DFT results

DFT-HSE06 run on As vacancy decorated with 2 H atoms in the interfacial region of Al2O3 on cation-terminated In0.5Ga0.5As(001), depth 2.0 Å in In0.5Ga0.5As from interface 1, upper cation-terminated In0.5Ga0.5As(001)/Al2O3 interface (remark: one site in one model; includes a wider rearrangement of the stack; the passivant doesn't stay bonded at the defect; its depth differs with its charge; not checked against measurements) finished: binding energy (positive if bound) relative to 2 separate atoms of interstitial H 7.3 Å into the In0.5Ga0.5As (Fermi level at the VBM of In0.5Ga0.5As) = 1.54 eV